Simulation summary

Crystal, Symmetry, System, Theory, Remark, Result
HfSnO4, Cmmm, temperature: 300, hybrid DFT (HSE06), -, "HSE06 BTE lattice thermal conductivity κ_L in the best-conducting direction at 300 K 47.87 W/(m·K); Tr(κ_L)/3 of the isotope-pure crystal at 300 K from the phonon Boltzmann equation with HSE06 34.34 W/(m·K); 4-phonon scattering normalised by total scattering for heat-transporting modes at 300 K (phonon Boltzmann equation, HSE06 hybrid DFT) 3.5 %; Λ at κ_cum/κ_L = 0.5 (HSE06 phonon BTE, 300 K) 77.6 nm; BTE-calculated a-axis lattice thermal conductivity κ_L at T = 300 K at the HSE06 level 25.49 W/(m·K); lattice thermal conductivity along the b axis at 300 K from the Boltzmann transport equation with HSE06 27.72 W/(m·K)"
C4 Ge1 Si3, I-42m, temperature: 300, hybrid DFT (HSE06), -, "HSE06 BTE lattice thermal conductivity κ_L in the best-conducting direction at 300 K 196.48 W/(m·K); Tr(κ_L)/3 of the isotope-pure crystal at 300 K from the phonon Boltzmann equation with HSE06 247.59 W/(m·K); 4-phonon scattering normalised by total scattering for heat-transporting modes at 300 K (phonon Boltzmann equation, HSE06 hybrid DFT) 1.0 %; Λ at κ_cum/κ_L = 0.5 (HSE06 phonon BTE, 300 K) 741.5 nm; BTE-calculated a-axis lattice thermal conductivity κ_L at T = 300 K at the HSE06 level 196.48 W/(m·K); lattice thermal conductivity along the b axis at 300 K from the Boltzmann transport equation with HSE06 196.48 W/(m·K)"
CrGeO3, P-31m, temperature: 300, hybrid DFT (HSE06), without scattering by spins, HSE06 BTE lattice thermal conductivity κ_L in the best-conducting direction at 300 K 66.37 W/(m·K); Tr(κ_L)/3 of the isotope-pure crystal at 300 K from the phonon Boltzmann equation with HSE06 57.52 W/(m·K); BTE-calculated a-axis lattice thermal conductivity κ_L at T = 300 K at the HSE06 level 66.37 W/(m·K); lattice thermal conductivity along the b axis at 300 K from the Boltzmann transport equation with HSE06 66.37 W/(m·K); c-axis κ_l at T = 300 K obtained by solving the BTE at the HSE06 level 33.19 W/(m·K)
cubic pyrochlore yttrium digermanate, -, -, hybrid DFT (HSE06), -, HSE06 BTE lattice thermal conductivity κ_L in the best-conducting direction at 300 K 6.33 W/(m·K)